The (100) surface plane of Na3CrO4 (I-42m, No. 121) (thickness t = 10.0 Å) was studied in HSE06, where its largest local magnetic moment (spin contribution) equals 0.876 μB.

A barium-on-cerium substitution (21-fold site) in CeNiB4 (I4/mmm, No. 139) (1 of 4 replaced) was studied in r2SCAN, where its near-Fermi-level density of states (DOS, window half-width ≈ 0.4 eV) equals 0.893 states/eV per atom.

K3NbSe2Te2 (Fmm2, No. 42) was studied in HSE06, where its unit-cell edge length a equals 10.88 Å, its unit-cell parameter b equals 12.67 Å, its c lattice constant equals 8.612 Å, its crystallographic density Dx equals 3.485 g/cc, its avg. NN distance rNN equals 2.809 Å and its separation of the closest pair of atoms equals 2.368 Å.

A sheet of AsSeCl (P3m1) (1 layer) was studied in HSE06+D3(BJ) (remark: doubtful), where its conduction band minimum below the vacuum level equals 3.9 eV.

Within LDA, an indium-on-titanium substitution in MoSi2-type Ti2Pd (1 of 18 replaced) (remark: doubtful: it includes the strain energy of another functional's geometry) is found to have a substitutional energy of 0.2 eV.

Within EAM (force field), Co3PtNi2 (P3m1, No. 156) is found to have a compression modulus of 177 GPa.

The (001) surface plane of FePTe (P21/c, No. 14) (thickness t = 5.5 Å) was studied in PBEsol, where its calculated energy gap equals 0.0 eV.

Within HSE06, ordered Cs0.5Rb0.5CaBi (P4mm, No. 99) is found to have a G_VRH of 8.91 GPa, a VRH-averaged elastic modulus E of 22.68 GPa, an elastic tensor component C11 of 35.47 GPa, an elastic tensor component C12 of 4.57 GPa, an elastic tensor component C13 of 11.11 GPa and an elastic tensor component C33 of 25.07 GPa.

A barium-on-lutetium substitution in LuF3 (Pm-3m, No. 221) (1 of 8 replaced) was studied in PBEsol (remark: doubtful), where its total spin moment ms of the cell equals 0.979 μB.

Within HSEsol, monoclinic BaIrO3 (C2/m, No. 12) is found to have a largest local magnetic moment (spin contribution) of 0.676 μB.

Within PBEsol, RbBe4As2P (C2/m, No. 12) is found to have an avg. distance from As to its 4 NNs of 2.234 Å.

Within HSE06, the (100) surface of YCo4Sn6 (I-42m) (9.9 Å film) is found to have a calculated energy gap of 0.0 eV.

La2Mn5B4 (Fmmm, No. 69) was studied in PBEsol, where its near-Fermi-level density of states (DOS, window half-width ≈ 0.4 eV) equals 0.710 states/eV per atom, its spin polarization P close to the Fermi level equals -44.05 % and its largest local magnetic moment (spin contribution) equals 1.975 μB.

A niobium-on-vanadium substitution in VSe (Cmcm, No. 63) (1 of 16 replaced) was studied in r2SCAN (remark: doubtful: the run may have ended in a false, metastable or unconverged electronic or spin state), where its substitutional energy equals 1.6 eV.

Within PBEsol, NiSnO3 (R-3) (remark: doubtful: two programs disagree under PBEsol) is found to have a calculated energy gap of 0.4 eV.

A sulfur-on-fluorine substitution (next to 1 As) in CuAsF5 (C2/c, No. 15) (1 of 20 replaced) was studied in PBEsol+DMFT (remark: not the ground state), where its maximum long-time d-shell magnetic moment in the paramagnetic phase equals 0.993 μB and its largest unscreened (instantaneous) d-shell local moment equals 1.049 μB.

Within HISS, a film, in (100) orientation, of Nb3W4Mo4 (≈14-Å-thick layer with the outermost W substituted by Co, indices in the ordered crystal's lattice basis) (remark: doubtful) is found to have a magnetic moment per atom of 0.3 μ_B/atom.

Al5Ge (Cmmm, No. 65) was studied in HSE06, where its near-Fermi-level density of states (DOS, window half-width ≈ 0.4 eV) equals 0.357 states/eV per atom.

Within r2SCAN+SOC, a bismuth-on-barium substitution (site 2 of 2) in 9R-BaRuO3 (1 of 6 replaced) (remark: doubtful: it includes the strain energy of another functional's geometry) is found to have a substitutional energy of 5.4 eV.

CeAgCd2 (Fm-3m, No. 225) was studied in HSE06, where its calculated energy gap equals 0.0 eV.

Within HSE06, the (001) surface plane of NaSO4 (P-1, No. 2) (thickness t = 5.8 Å) is found to have a valence band maximum below the vacuum level of 8.5 eV.

MnSe (P4/nmm) was studied in r2SCAN+rVV10, where its largest local magnetic moment (spin contribution) equals 4.212 μB.

Within r2SCAN+D4, SiSe (Cmc21) is found to have a calculated direct gap Eg,dir of 0.760 eV.

Within r2SCAN+D3(BJ), a freestanding sheet of ordered ReS0.5SeTe0.5 (P-1, No. 2) (2 monolayers) is found to have a cleavage energy Ecl of 0.4 J/m².

Within r2SCANh, a neutral iodine vacancy in CuFeBr2I2 (C2, No. 5) (30-atom supercell) (remark: not the ground state) is found to have a calculated largest Eg near the Fermi energy of 0.802 eV, a calculated E_LUMO − E_HOMO of 0.802 eV, a total spin moment ms of the cell of 24 μB and a largest local magnetic moment (spin contribution) of 3.839 μB.

Within r2SCAN+SOC, a bismuth-on-antimony substitution (next to 2 B) in In2BSb3 (I-4m2, No. 119) (1 of 15 replaced) is found to have a near-Fermi-level density of states (DOS, window half-width ≈ 0.4 eV) of 0.138 states/eV per atom.

Ga substituting for Zn (next to 10 Zn) in MgHfZn11 (P-1) (1 in 22) was studied in r2SCAN, where its unit-cell edge length a equals 5.330 Å, its unit-cell parameter b equals 6.562 Å, its c lattice constant equals 6.691 Å, its average distance from the dopant site to its 10 nearest neighbors equals 2.695 Å and its relative change in mean atomic volume equals 1.091 %.

Within N12, Ru6Ta3Mo3Ni4 (Fmm2, No. 42) (remark: doubtful: it includes the strain energy of another functional's geometry) is found to have a ΔEf of 0.0 eV atom⁻¹.

The (010) surface plane of ordered Zr0.5Ti0.5MoC2 (C2/m, No. 12) (thickness t = 6.2 Å) was studied in PBEsol, where its avg. NN distance rNN equals 2.052 Å, its film thickness t from the outermost nuclear positions equals 4.694 Å and its separation of the closest pair of atoms equals 1.966 Å.

Sr5CaZn6 (Cmmm, No. 65) was studied in AM05, where its ΔEf equals 0.0 eV atom⁻¹.

A titanium-on-manganese substitution in MnTe2 (P-3m1, No. 164) (1 of 9 replaced) was studied in r2SCAN+rVV10, where its near-Fermi-level density of states (DOS, window half-width ≈ 0.4 eV) equals 0.403 states/eV per atom, its spin polarization P close to the Fermi level equals 61.38 %, its total spin moment ms of the cell equals 25.28 μB and its largest local magnetic moment (spin contribution) equals 3.681 μB.

Within PBEsol, a neutral Pt vacancy in MgRh2Pt (P4/mmm) (32-atom cell, from the pure elements) is found to have an E_form of 2.7 eV.